{"compound": "CsRbSnBr6", "space_group": "F-43m", "method": "DFT (LDA)", "remark": "doubtful: it includes the strain energy of another functional's geometry", "excess enthalpy over a mechanical mixture of Fm-3m Rb2SnBr6 and Fm-3m Cs2SnBr6 [meV per atom]": 0.895}
{"compound": "Mg2Cd3STe4", "space_group": "R3m, rhombohedral", "method": "DFT-PBEsol", "electron band mass [m_e]": 0.11}
{"compound": "Hf3Zr2MnGaSb2", "space_group": "Amm2, orthorhombic", "method": "HISS", "computed band gap Eg [eV]": 0.00}
{"compound": "Sc3GaN4", "space_group": "C2/m, monoclinic", "system": "neutral missing nitrogen atom (next to 2 Ga and 4 Sc), 32-atom cell, chemical potentials of the pure elements", "method": "DFT-PBEsol", "formation enthalpy [eV]": 2.80}
{"compound": "YHfNi2Al4(010) slab", "space_group": "Amm2, orthorhombic", "system": "film 4.1 angstroms in thickness", "method": "PET-OMat-S (machine-learned potential)", "surface energy σ [J m⁻²]": 1.62}
{"compound": "Mg2Ga", "space_group": "P-62m", "system": "(10-10) surface, 13.4 Å film", "method": "hybrid DFT (HSE06)", "workfunction [eV]": 3.88}
{"compound": "Sc3Ni2Ga", "space_group": "P4/mmm", "system": "Co substituting for Ni, 1 in 8", "method": "DFT (LDA)", "remark": "doubtful: it includes the strain energy of another functional's geometry", "substitution energy E_sub [eV]": 0.24}
{"compound": "PtAlO4", "space_group": "I41md, tetragonal", "system": "nitrogen atom occupying an oxygen lattice site (next to 2 Al and 1 Pt), site fraction 1/16", "method": "N12", "remark": "doubtful: it includes the strain energy of another functional's geometry", "substitution energy E_sub [eV]": 4.06}
{"compound": "V8Ir(100) slab", "space_group": "I4/mmm, tetragonal", "system": "film 8.9 angstroms in thickness", "method": "hybrid DFT (HSE06)", "remark": "doubtful: it includes the strain energy of another functional's geometry", "surface energy σ [J m⁻²]": 3.18}
{"compound": "V2Sn2S3Se5", "space_group": "Cm, monoclinic", "system": "freestanding sheet, 2-layer", "method": "HSE12s", "maximum site-projected spin moment [μ_B]": 1.645}
{"compound": "Cs2RbMnO4(100) slab", "space_group": "Imm2, orthorhombic", "system": "film 12.5 angstroms in thickness", "method": "hybrid DFT (HSE06)", "surface energy σ [J m⁻²]": 0.30}
{"compound": "Sc2Ti2Sn2N", "space_group": "I4/mmm, tetragonal", "method": "r2SCAN+rVV10", "N(E) within ~0.2 eV of EF [states/eV per atom]": 0.726}
{"compound": "Sc4NiIn3", "space_group": "P4/mmm", "system": "Sn substituting for In (site 1 of 2), 1 in 12", "method": "DFT (r2SCAN)", "N(E) within ~0.4 eV of EF [states/eV per atom]": 0.519, "near-EF spin polarization [%]": 20.26, "maximum site-projected spin moment [μ_B]": 0.496}
{"compound": "Cs2MnBr6", "system": "(111)-oriented film, slab thickness of about 12 Å, surface indexed in the ordered cell", "method": "DFT-PBEsol", "net magnetization [μB/atom]": 0.33}
{"compound": "rhombohedral As2Te3", "system": "bismuth atom occupying an arsenic lattice site, site fraction 1/14", "method": "r2SCAN+D4", "remark": "doubtful: it includes the strain energy of another functional's geometry", "substitution energy E_sub [eV]": -0.53}
{"compound": "Cu3VSe3S", "space_group": "R3m, rhombohedral", "method": "DFT (r2SCAN)", "electron band mass [m_e]": 1.66}
{"compound": "Ta3Nb3Pt2", "space_group": "R32, rhombohedral", "method": "DFT (r2SCAN)", "V/N [Å^3/atom]": 17.3}
{"compound": "Cd3Zn2S5(100) slab", "space_group": "Imm2, orthorhombic", "system": "film 4.0 angstroms in thickness", "method": "DFT (LDA)", "valence band maximum below the vacuum level [eV]": 6.13}
{"compound": "Zr3Co2PtAl3(10-10) slab", "space_group": "P-62m, hexagonal", "system": "film 12.0 angstroms in thickness", "method": "rVV10", "remark": "doubtful: it includes the strain energy of another functional's geometry", "surface energy σ [J m⁻²]": 2.27}
{"compound": "AuCu5Sn6", "space_group": "R-3", "system": "(11-20) surface, 7.2 Å film", "method": "vdW-DF-cx", "remark": "doubtful: it includes the strain energy of another functional's geometry", "surface energy σ [J m⁻²]": 1.22}
{"compound": "Sr2Ti2Bi2OF2(100) slab", "space_group": "I4/mmm, tetragonal", "system": "film 8.1 angstroms in thickness", "method": "DFT (r2SCAN)", "surface energy σ [J m⁻²]": 0.89}
{"compound": "MgAg3Ga3", "space_group": "R-3m", "method": "PET-OMAD-S (machine-learned potential)", "remark": "without LO-TO splitting", "maximum zone-center phonon frequency (no LO-TO splitting) [cm-1]": 232}
{"compound": "V2MoMn", "space_group": "Fm-3m", "system": "Ti substituting for V, 25% Ti", "method": "DFT-PBEsol", "N(E) within ~0.4 eV of EF [states/eV per atom]": 0.797}
{"compound": "CrRu5Si4(101) slab", "space_group": "P4/mmm, tetragonal", "system": "film 8.5 angstroms in thickness", "method": "DFT (LDA)", "remark": "not the ground state", "workfunction [eV]": 4.68}
{"compound": "Sc4CuTe", "space_group": "P21/m, monoclinic", "method": "DFT-PBEsol", "formation energy [eV per atom]": -0.46}
{"compound": "BaMg6Zn4", "space_group": "P-6m2, hexagonal", "system": "neutral native magnesium interstitial, 33-atom supercell", "method": "DFT (r2SCAN)", "N(E) within ~0.4 eV of EF [states/eV per atom]": 0.352}
{"compound": "InGaSe3", "space_group": "P21/m, monoclinic", "system": "freestanding sheet, 2-layer", "method": "DFT (LDA)", "electron affinity (EA) [eV]": 5.09}
{"compound": "Ti5Ni4P4", "space_group": "P-1, triclinic", "system": "neutral missing titanium atom (11-fold site), 26-atom supercell", "method": "PBEsol+DMFT", "maximum long-time d-shell magnetic moment in the paramagnetic phase [μ_B]": 0.163, "maximum instantaneous local moment of a d shell [μ_B]": 1.627}
{"compound": "TaNi4Ga", "space_group": "C2/m, monoclinic", "method": "DFT-PBEsol", "Debye temperature from elastic constants [K]": 385.9}
{"compound": "LaY2Lu3O9", "space_group": "Cm", "system": "neutral La interstitial, 30-atom cell, from the pure elements", "method": "r2SCAN+D3(BJ)-ATM+SOC", "remark": "doubtful: it includes the strain energy of another functional's geometry", "formation enthalpy [eV]": 6.49}
{"compound": "SrSnGe", "space_group": "P3m1, trigonal", "method": "r2SCAN+rVV10", "computed E_LUMO − E_HOMO [eV]": 0.000}
{"compound": "GdNi7O12", "space_group": "Im-3, cubic", "system": "germanium atom occupying a nickel lattice site (6-fold site), site fraction 1/14", "method": "DFT-PBEsol", "cell parameter a [Å]": 7.121, "⟨d⟩ from the doped site to its 6 NNs [Å]": 1.901, "ΔV_atom/V_atom [%]": 0.686}